Computed values

formula & space group & system & method & remark & result \\
\hline
wurtzite ZnO & - & zinc-site manganese, spin-polarized, total moment 4 μB at charge state +1 and 5 μB at charge state 0 & HISS & such barriers missed their lab check, and real ones can be far lower & electron capture barrier E_b (classical, CCD, initial charge state q = +1) 0.11 eV; nonradiative electron capture barrier in the Marcus approximation, charge state +1 before capture 0.13 eV; nonradiative hole capture barrier in the Marcus approximation, charge state 0 before capture 0.00 eV \\
amorphous Si3N4 with 4.3×10¹⁴ cm⁻² NH2 and 4.3×10¹⁴ cm⁻² NH & - & dichlorobis(cyclopentadienyl)hafnium adsorbed on a full inhibitor layer of acetic acid (bound by AcOH + NH2* → C2H3O2* + NH3; 4.3 per nm²), less one molecule per cell,, 1.16 nm² slab cell, gas phase at 10 Pa & transition-state theory on r2SCAN+rVV10 & not checked against measurements; one patch of a glass that a learned potential made; the slab has a lower form; with estimated vibrations & log10 of the equilibrium fractional coverage by the intact molecule at 250 °C, ignoring reactions -4.5 \\
Pt-Al compound PtAl2 & Fm-3m & fluorite lattice, pulled along [110], free to deform laterally and in shear & r²SCAN & this method missed its lab check; in r2SCAN an instability sets in before the peak & ideal strength to Young's modulus ratio 0.204 \\
diamond cubic Si & - & hydrogen at an interstitial site complexed with oxygen at an interstitial site, charge +1, Cs symmetry, atom: the defect's O, with 2 Si as neighbours & r²SCAN & - & ∠(Si–O–Si) 138 ° \\
the reaction SiH4* → SiH3* + H* on Si-terminated C54-TiSi2(111) precovered with 7.3 Cl per nm² & - & 1.36 nm² cell & optB88-vdW//rev-vdW-DF2 & the same calculation in rev-vdW-DF2 missed its lab check on clean surfaces' barriers; the surface itself rearranges; the layer rearranges into a lower form than its reference; an adsorbed state may be short-lived; the layer has a lower arrangement that the search missed; counts from the reactant's rearranged layer; the top may be too high, as its layer is in a higher form than the reactant's; may include a further rebuilding of the surface & reverse barrier referenced to the products adsorbed separately 1.23 eV \\
T-phase (P42/nmc) HfO2 (110) film with 2 layers of metal ions and vacuum on both sides & - & lattice allowed to relax in the film plane, symmetry kept fixed, areas evaluated as cut, nothing adsorbed, axes of the 3.6 × 3.6 × 5.2 Å cell & r2SCAN on r2SCAN+rVV10 geometries & not checked against measurements & total energy of the corresponding bulk phase relative to the bulk m-phase (P21/c) 147.5 meV per cation \\
the gas-phase oxidative addition Ru(CO)3 + H2O → RuH(OH)(CO)3 & - & - & CCSD(T)//ωB97X-D3(BJ) & the same calculation in ωB97M-V missed its lab check on transition metals' reaction enthalpies & reaction enthalpy ΔH_r (298 K) -116.0 kJ mol⁻¹ \\
clean TiN(100) & - & reaction RuO4 → RuO3* + O* at a full inhibitor layer of HCOOH (bound by HCOOH → CHO2* + ½ H2; 5.6 per nm²), less one molecule per cell,, 1.78 nm² slab cell, gas phase at 10 Pa & transition-state theory on rev-vdW-DF2//r2SCAN+rVV10 & not checked against measurements; the product can fall back, so it assumes a further step that takes 1 s; with estimated vibrations & log10 of net reaction events per site per second at 150 °C, disregarding competing reactions -5.1; log10 of net reaction events per site per second at 250 °C, disregarding competing reactions -4.0; log10 of net reaction events per site per second at 350 °C, disregarding competing reactions -3.2 \\
amorphous InGaZnO_x (In/Ga/Zn molar ratio 5/1/6) & - & O atom (bonded to 2 In and 1 Zn; to 2 In and 2 Zn without the defect; 2.74 Å from the defect) at an O vacancy (charge +2; the missing O was bonded to 2 In and 1 Zn; nearest metals Zn at 2.1 Å, In at 2.4 Å, In at 2.4 Å, Zn at 3.0 Å and In at 3.3 Å) & r²SCAN & not checked against measurements; a learned potential made the glass; includes a lasting rearrangement of the glass; without the cell's charged background, about 0.2 eV higher per unit of positive charge; with the core hole its sign may differ & initial-state O 1s binding energy relative to the average for oxygen in the defect-free film -0.27 eV; initial-state oxygen 1s core-electron binding energy minus that of the same atom without the defect -0.42 eV \\
amorphous Al2O3 with 7.2 OH per nm², carrying the product of O-H* + Ru(tmm)(CO)3 → O-Ru(CO)3(tmm·H)* & - & H2 adsorbed, 1.11 nm² cell, gas at 10 Pa & transition-state theory on HSE06-D3(BJ)//r2SCAN+rVV10 & not checked against measurements; one patch of a glass that a learned potential made; the precursor's own reaction is doubtful; the slab has a lower form & log10 of the equilibrium fractional coverage by the intact molecule at 250 °C, ignoring reactions -7.4 \\
amorphous In-Ga-Zn oxide (In:Ga:Zn = 4:2:3) & - & O atom (bonded to 2 In and 2 Zn; 2.87 Å from the defect) at an O vacancy (charge +2; the missing O was bonded to 2 In, 1 Ga and 1 Zn; nearest metals Ga at 2.0 Å, In at 2.1 Å, In at 2.5 Å, Zn at 2.6 Å and Zn at 3.2 Å) & r²SCAN & such values missed their lab check; a learned potential made the glass & NQCC C_Q for ¹⁷O -2.21 MHz; η_Q 0.63 \\
α-cristobalite SiO2(101) with a single-silanol density of 4.9 nm⁻² & - & reaction O-H* + AlHMe2 → O-AlMe2* + H2 (first ligand exchange), lateral cell size 1.63 nm² & r2SCAN+rVV10 & - & H-H distance at the transition state (a bond that the reaction forms) 1.19 Å; TS bond length of the new Al-O bond 1.89 angstrom; TS bond length of the scissile O-H bond 1.13 angstrom; TS bond length of the scissile Al-H bond 1.73 angstrom; lower limit on ν_i of the TS imaginary mode 946 cm⁻¹ \\
adsorbed SiH3SiH2SiH2 on Si-terminated tetragonal WSi2(112) & - & - & rev-vdW-DF2 & this method missed its lab check & formation energy referenced to gas-phase SiH4 and H2 -1.07 eV \\
Si3N4/Si(001) interface with a nearby nitrogen vacancy & - & 0.1 Å into the Si from interface 1, total charge +2, reaction: H in the N vacancy → the vacancy + H on a nearby anion & r2SCAN + harmonic transition-state theory & one path at one site in one model; the products have a lower arrangement; only H's modes are counted; no tunnelling; not checked against measurements & reverse H/D kinetic isotope effect at 125 °C 5.0; reverse H/D kinetic isotope effect at 400 °C 2.6 \\
RuCp(CO) adsorbed on Ru(10-11) & - & - & rev-vdW-DF2 & - & total net Bader charge summed over the adsorbate atoms -0.40 e; work-function difference between the surface with and without the adsorbate, one adsorbate per 0.93 nm² -0.90 eV; highest harmonic wavenumber of the adsorbate 3160 cm⁻¹ \\
amorphous InGaZnO_x (In/Ga/Zn molar ratio 3/2/1) & - & O atom (neighbours Ga at 1.83 Å (which has 2 O), Ga at 1.90 Å (4 O), In at 2.12 Å (5 O); 2.72 Å from the defect) at an O vacancy holding one H (charge 0; as H on metal; the missing O was bonded to 2 In and 1 Ga; nearest metals Ga at 1.9 Å, In at 2.0 Å, In at 2.3 Å, Ga at 3.3 Å and Zn at 3.4 Å) & LAK on r2SCAN geometries & a learned potential made the glass; it may ionize in a larger cell; this form is never the stable one in HSE06 & s-orbital spin population in the atom's PAW sphere 0.005 electrons; p spin population ρ_p inside the atom's PAW sphere 0.041 electrons \\